Calculations on Ta2PdSe4S2 [C2/m] with r²SCAN+rVV10 yield a spectral reflectance R(λ) at 450 nm of 34 %, a spectral reflectance R(λ) at 550 nm of 36 %, a spectral reflectance R(λ) at 633 nm of 34 % and a spectral reflectance R(λ) at 650 nm of 34 %.